Calculations on B diffusion along the coincidence interface of Mo(110) with Si-terminated 3C-SiC(111) (matched at 6:5 surface cells, rotated by 19.5°, SiC strained by 2.3% and 0.2%) with PBEsol (remark: the same calculation in r2SCAN missed its lab check; an idealized interface; some host atoms leave their sites in the lowest form) yield a relative energy of interstitial B, referenced to the most stable B state there of 0.00 eV.